Simulation summary

crystal; functional; remark; result
amorphous Al63Mg21Zr16 oxide; r2SCAN+rVV10; a learned potential made the glass; density ρ 3.69 g/cm³
amorphous Ge17S83; r2SCAN+rVV10; a learned potential made the glass; density ρ 2.34 g/cm³
Bi₂O₃–La₂O₃ glass (57 mol% Bi₂O₃, 43 mol% La₂O₃); r2SCAN+rVV10; a learned potential made the glass; "density ρ 7.177 g/cm³; elastic modulus 48.632 GPa; average cation coordination 5.354; avg. bond length 2.347 angstrom; energy of formation -2.308 eV per atom"
In₁₂Ge₁₇Se₇₁ glass (at.%); r2SCAN+rVV10; a learned potential made the glass; "density ρ 4.558 g/cm³; elastic modulus 18.566 GPa; average atomic coordination 2.780; avg. bond length 2.485 angstrom; energy of formation -0.252 eV per atom"
Mo₆₀Si₄₀ glass; r²SCAN; a learned potential made the glass; density ρ 7.78 g/cm³
Si₀.₆B₀.₂₃Al₀.₁₇ON₀.₅₄ glass; r2SCAN+rVV10; a learned potential made the glass; "density ρ 2.557 g/cm³; elastic modulus 115.866 GPa; average cation coordination 3.766; avg. bond length 1.650 angstrom; energy of formation -2.165 eV per atom"
Te₅₀As₃₀Sb₂₀ glass; r2SCAN+rVV10; a learned potential made the glass; "density ρ 5.631 g/cm³; elastic modulus 22.904 GPa; average atomic coordination 2.650; avg. bond length 2.753 angstrom; energy of formation 0.064 eV per atom"
non-crystalline Co₈₀Fe₁₀P₁₀; r²SCAN; a learned potential made the glass; "density ρ 8.363 g/cm³; average atomic coordination 12.44; avg. bond length 2.510 angstrom; energy of formation -0.007 eV per atom"